{"compound": "amorphous Ga-Zn oxide (Ga:Zn = 1:2)", "system": "Zn atom (bonded to 4 O; to 5 O without the defect; 2.38 Å from the defect) at an O vacancy (charge 0; the missing O was bonded to 1 Ga and 3 Zn; nearest metals Zn at 1.4 Å, Ga at 1.7 Å, Zn at 1.9 Å, Zn at 2.4 Å and Zn at 3.4 Å)", "method": "LAK on r²SCAN geometries", "remark": "such values missed their lab check; a learned potential made the glass", "⁶⁷Zn quadrupolar coupling constant C_Q [MHz]": -26.7}
{"compound": "indium zinc oxide (amorphous, 1 In per 3 Zn)", "system": "Zn atom (bonded to 4 O; 3.07 Å from the defect) at an O vacancy holding one H (charge -1; as H on metal; the missing O was bonded to 1 In and 3 Zn; nearest metals Zn at 1.9 Å, Zn at 2.0 Å, Zn at 2.1 Å, In at 2.2 Å and Zn at 3.1 Å)", "method": "HSE06 on r²SCAN geometries", "remark": "such values missed their lab check; a learned potential made the glass; it may ionize in a larger cell; metals trap two of the electrons, and in HSE06 such forms are almost never as stable as charge +1", "⁶⁷Zn quadrupolar coupling constant C_Q [MHz]": 11.0}
{"compound": "indium zinc oxide (amorphous, 2 In per 1 Zn)", "system": "Zn atom (bonded to 4 O; 3.02 Å from the defect) at an O vacancy (charge +2; the missing O was bonded to 3 In; nearest metals In at 2.1 Å, In at 2.5 Å, In at 2.8 Å, Zn at 3.0 Å and Zn at 3.3 Å)", "method": "r2SCAN meta-GGA", "remark": "such values missed their lab check; a learned potential made the glass; includes a lasting rearrangement of the glass", "⁶⁷Zn quadrupolar coupling constant C_Q [MHz]": 31.8, "EFG asymmetry parameter η": 0.28}
{"compound": "gallium zinc oxide (amorphous, 2 Ga per 1 Zn)", "system": "Zn atom (bonded to 4 O; 3.26 Å from the defect) at an O vacancy (charge +2; the missing O was bonded to 3 Ga; nearest metals Ga at 2.7 Å, Ga at 2.7 Å, Ga at 3.3 Å, Zn at 3.3 Å and Ga at 3.3 Å)", "method": "HSE06 on r²SCAN geometries", "remark": "such values missed their lab check; a learned potential made the glass", "⁶⁷Zn quadrupolar coupling constant C_Q [MHz]": 39.8}
{"compound": "gallium zinc oxide (amorphous, 1 Ga per 5 Zn)", "system": "Zn atom (with a share of the trapped electrons; neighbours O at 2.01, 2.07 and 2.16 Å; nearest metal Zn at 2.44 Å; 1.72 Å from the defect) at an O vacancy (charge 0; the missing O was bonded to 4 Zn; nearest metals Zn at 1.5 Å, Zn at 1.7 Å, Zn at 2.4 Å, Zn at 2.9 Å and Zn at 3.0 Å)", "method": "LAK on r²SCAN geometries", "remark": "such values missed their lab check; a learned potential made the glass; includes a lasting rearrangement of the glass", "⁶⁷Zn quadrupolar coupling constant C_Q [MHz]": 17.6, "EFG asymmetry parameter η": 0.83}
{"compound": "gallium zinc oxide (amorphous, 1 Ga per 1 Zn)", "system": "Zn atom (bonded to 4 O; 3.24 Å from the defect) at an O vacancy holding one H (charge -1; as H on metal; the missing O was bonded to 2 Ga and 2 Zn; nearest metals Ga at 1.1 Å, Ga at 1.7 Å, Zn at 2.3 Å, Zn at 2.4 Å and Zn at 3.5 Å)", "method": "HSE06 on r²SCAN geometries", "remark": "such values missed their lab check; a learned potential made the glass; metals trap two of the electrons", "⁶⁷Zn quadrupolar coupling constant C_Q [MHz]": 37.7}
{"compound": "a-InGaZnO4 cooled at a rate of 3 × 10¹² K/s", "system": "Zn atom (bonded to 4 O; 3.84 Å from the defect) at an O vacancy with one H 2.2 Å away (charge -1; as H on metal; the missing O was bonded to 2 Ga and 1 Zn; the metals nearest to the vacant site are Ga at 1.6 Å, Ga at 1.6 Å, Zn at 2.1 Å, Ga at 3.2 Å and Zn at 3.4 Å)", "method": "HSE06 on r²SCAN geometries", "remark": "such values missed their lab check; a learned potential made the glass; metals trap two of the electrons, and in HSE06 such forms are almost never as stable as charge +1", "⁶⁷Zn quadrupolar coupling constant C_Q [MHz]": -23.2}
{"compound": "gallium zinc oxide (amorphous, 5 Ga per 1 Zn)", "system": "Zn atom (bonded to 4 O; 3.50 Å from the defect) at interstitial H (charge -1; as H on metal; nearest metals Ga at 1.5 Å, Ga at 2.7 Å, Ga at 2.8 Å, Ga at 3.2 Å and Zn at 3.4 Å)", "method": "r2SCAN meta-GGA", "remark": "such values missed their lab check; a learned potential made the glass; usually not the lowest form at this charge; the sign means little, as η is near 1", "⁶⁷Zn quadrupolar coupling constant C_Q [MHz]": -19.6, "EFG asymmetry parameter η": 0.92}
{"compound": "amorphous In-Ga-Zn oxide (In:Ga:Zn = 1:1:2)", "system": "Zn atom (with a share of the trapped electrons; neighbours O at 2.03, 2.04 and 2.04 Å; nearest metal In at 2.77 Å; 2.45 Å from the defect) at interstitial H (charge -1; as a hydroxyl; nearest metals Zn at 2.4 Å, Zn at 2.4 Å, Zn at 2.5 Å, Zn at 2.8 Å and In at 2.9 Å)", "method": "r2SCAN meta-GGA", "remark": "such values missed their lab check; a learned potential made the glass; it may ionize in a larger cell; metals trap two of the electrons, and in HSE06 such forms are almost never as stable as charge +1; includes a lasting rearrangement of the glass; the sign means little, as η is near 1", "⁶⁷Zn quadrupolar coupling constant C_Q [MHz]": 13.8, "EFG asymmetry parameter η": 0.96}
{"compound": "indium zinc oxide (amorphous, 1 In per 5 Zn)", "system": "Zn atom (bonded to 4 O; to 3 O without the defect; 3.05 Å from the defect) at an O vacancy holding one H (charge +1; as H on metal; the missing O was bonded to 1 In and 3 Zn; nearest metals Zn at 2.1 Å, Zn at 2.2 Å, Zn at 2.4 Å, In at 2.4 Å and Zn at 3.1 Å)", "method": "HSE06 on r²SCAN geometries", "remark": "such values missed their lab check; a learned potential made the glass", "⁶⁷Zn quadrupolar coupling constant C_Q [MHz]": -25.3}
{"compound": "amorphous indium gallium zinc oxide with an atomic ratio of In:Ga:Zn = 2:1:2", "system": "Zn atom (bonded to 4 O; 3.02 Å from the defect) at interstitial H (charge -1; as a hydroxyl; nearest metals In at 2.7 Å, Zn at 2.7 Å, Zn at 2.7 Å, Ga at 2.9 Å and Zn at 3.0 Å)", "method": "r2SCAN meta-GGA", "remark": "such values missed their lab check; a learned potential made the glass; metals trap two of the electrons, and in HSE06 such forms are almost never as stable as charge +1; includes a lasting rearrangement of the glass", "⁶⁷Zn quadrupolar coupling constant C_Q [MHz]": 21.0, "EFG asymmetry parameter η": 0.50}
{"compound": "indium zinc oxide (amorphous, 1 In per 2 Zn)", "system": "Zn atom (bonded to 4 O; to 3 O without the defect; 3.70 Å from the defect) at an O vacancy holding two H (charge +2; as one H on metal and a hydroxyl; the missing O was bonded to 2 In and 1 Zn; nearest metals Zn at 1.9 Å, In at 2.0 Å, In at 2.0 Å, In at 3.2 Å and Zn at 3.9 Å)", "method": "r2SCAN meta-GGA", "remark": "such values missed their lab check; a learned potential made the glass", "⁶⁷Zn quadrupolar coupling constant C_Q [MHz]": 42.7, "EFG asymmetry parameter η": 0.09}